Simulation summary

HSE06 with spin–orbit coupling run on In0.4375Ga0.5625As0.625Sb0.375/In0.6875Ga0.3125As0.3125P0.6875 on InP(001) finished: ΔEc (In₀.₆₈₇₅Ga₀.₃₁₂₅As₀.₃₁₂₅P₀.₆₈₇₅ relative to In₀.₄₃₇₅Ga₀.₅₆₂₅As₀.₆₂₅Sb₀.₃₇₅) = 0.0296 eV, ΔEv (In₀.₄₃₇₅Ga₀.₅₆₂₅As₀.₆₂₅Sb₀.₃₇₅ relative to In₀.₆₈₇₅Ga₀.₃₁₂₅As₀.₃₁₂₅P₀.₆₈₇₅) = 0.653 eV, computed bandgap of In₀.₄₃₇₅Ga₀.₅₆₂₅As₀.₆₂₅Sb₀.₃₇₅ = 0.404 eV, computed bandgap of In₀.₆₈₇₅Ga₀.₃₁₂₅As₀.₃₁₂₅P₀.₆₈₇₅ = 1.09 eV
r2SCAN+rVV10 with HSE06 band edges run on C2/m As₂Te₃(100) on top of R3m ZrCl₂(0001) finished: ΔEv (As₂Te₃ relative to ZrCl₂) = -0.392 eV, ΔEc (As₂Te₃ relative to ZrCl₂) = -1.09 eV
r2SCAN+rVV10 with HSE06 band edges run on Fm-3m Pt(100) on F-43m BN(110) (remark: this method failed a lab check: a barrier's change between two metals on one substrate) finished: electron barrier height = 3.28 eV, hole barrier height = 2.51 eV
r2SCAN+rVV10 run on Ia-3 Ho2O3(100) on P-421m AgYTe2(001) finished: work per unit area to separate the interface into two free surfaces = 1.28 J/m2, shortest interatomic distance across the interface = 2.04 Å, dipole-induced potential shift at the interface = -0.579 eV
r2SCAN+rVV10 with HSE06 band edges run on P4₂/mnm MgF₂(110) on top of I222 Ag₂BaSnS₄(001) finished: ΔEv (MgF₂ relative to Ag₂BaSnS₄) = -5.98 eV, ΔEc (MgF₂ relative to Ag₂BaSnS₄) = 2.33 eV
r2SCAN+rVV10 run on I4/mmm TiGa3(101) on P4/nmm LaOF(101) finished: shortest interatomic distance across the interface = 1.85 Å, dipole-induced potential shift at the interface = 1.36 eV
r2SCAN+rVV10 with HSE06 band edges run on Fd3̄m Mg₂GeO₄(110) on top of Fd3̄m MgAl₂O₄(110) finished: ΔEv (Mg₂GeO₄ relative to MgAl₂O₄) = -0.319 eV, ΔEc (Mg₂GeO₄ relative to MgAl₂O₄) = -2.34 eV
a dielectric-dependent hybrid with spin–orbit coupling run on LaScO₃/YScO₃ interface, pseudomorphic on LaScO₃(001) (remark: this method failed a lab check: barrier for electrons) finished: ΔEc (YScO₃ relative to LaScO₃) = 0.223 eV